DFT results

Compound	Space group	Functional	Result
Sc6Zn2In	Immm	r2SCAN	width of the hyperbolic frequency range 0.00 eV; avg. Im ε_inter for λ from 800 to 2500 nm 40
BaMn(CO3)F2	P63/m	r²SCAN+U shifted to the HSE06 gap	lowest photon energy with direct absorption coefficient α_dir ≥ 1 μm⁻¹ 5.83 eV; computed E_onset − Eg 0.13 eV; lowest photon energy with direct absorption coefficient α_dir ≥ 10 μm⁻¹ 7.34 eV; α_direct at λ = 589 nm 0.00 per μm; ideal PCE at 0.5 μm absorber thickness (direct transitions only) 0.0 %
Sr3Pd2Au9	Immm	r2SCAN	per-atom electron population of the occupied Pd(4d) states 9.6; centroid of the occupied Pd 4d PDOS (EF = 0) -2.23 eV; per-atom electron population of the occupied Au(5d) states 9.8; centroid of the occupied Au 5d PDOS (EF = 0) -4.24 eV
Sc4TaN5	Immm	r2SCAN	Drude plasma frequency 4.48 eV; Fermi velocity vF (rms) 6.97 ×10⁵ m/s; product of electrical resistivity ρ and carrier mean free path λ 17.8 ×10⁻¹⁶ Ω m²; minimum unscreened plasma frequency 2.23 eV; maximum plasma frequency 5.71 eV; resistivity scaling figure of merit ρλ for the best axis 11.8 ×10⁻¹⁶ Ω m²
Fe2Pd8Ag	C2/m	r2SCAN	magnetic moment on the iron atom 3.53 μ_B
Mg2ScCl6	P-1	r²SCAN+rVV10	electron effective mass along b 3.3 m_e; electron effective mass at 14° from [10−1] 34 m_e
MgZnTe2	Pmc21	r²SCAN+rVV10	minimum Zn–Te interatomic distance 2.64 angstrom; minimum Mg–Te interatomic distance 2.77 angstrom
Sc2Nb4Ga3C3	C2/c	r2SCAN	volume 15 Å3/atom
CrFe4Ga	Imma	r2SCAN	Drude plasma frequency 3.36 eV; Fermi velocity vF (rms) 2.98 ×10⁵ m/s; product of electrical resistivity ρ and carrier mean free path λ 15.7 ×10⁻¹⁶ Ω m²; minimum unscreened plasma frequency 3.08 eV; maximum plasma frequency 3.73 eV; resistivity scaling figure of merit ρλ for the best axis 12.5 ×10⁻¹⁶ Ω m²
PbY2Si2S8	Cc	r2SCAN	enthalpy of formation -1.4 eV per atom
Ca2Pt8Si	Amm2	r2SCAN	ε2 at 3 eV excluding the intraband (Drude) term 13; ε2 at 5 eV excluding the intraband (Drude) term 5.4
BaSn4	I4/mmm	r2SCAN	unscreened plasma energy of the conduction electrons 5.72 eV; unscreened plasma energy (minimum over polarisation directions) 1.76 eV; energy of the lowest-lying plasmon 11.25 eV; solar-weighted absorptance of an optically thick sample 36 %; luminous transmittance T_lum for a 10 nm thin film 19 %; width of the hyperbolic frequency range 0.69 eV
Cs2AgNbSe4	Fddd	r²SCAN+SOC	SOC-induced valence-band spin splitting 0.00 meV; linear-in-k valence-band spin-splitting parameter 0.00 eV Å; conduction band spin-splitting energy 0.00 meV; conduction-band spin-splitting coefficient α 0.00 eV Å
Fe3OF5	Cmmm	r²SCAN+U	enthalpy of formation -2.4 eV per atom
C8H16N2O6S	C2/c	r²SCAN+rVV10 shifted to the HSE06 gap	lowest photon energy with direct absorption coefficient α_dir ≥ 1 μm⁻¹ 4.26 eV; computed E_onset − Eg 0.00 eV; lowest photon energy with direct absorption coefficient α_dir ≥ 10 μm⁻¹ 4.27 eV; α_direct at λ = 589 nm 0.00 per μm; ideal PCE at 0.5 μm absorber thickness (direct transitions only) 0.0 %
Ir3S8	R-3	r2SCAN	elastic stiffness C11 252 GPa; elastic stiffness C12 73.8 GPa; elastic stiffness C13 66.9 GPa; elastic stiffness C33 207 GPa; elastic stiffness C44 102 GPa; elastic stiffness C14 24.3 GPa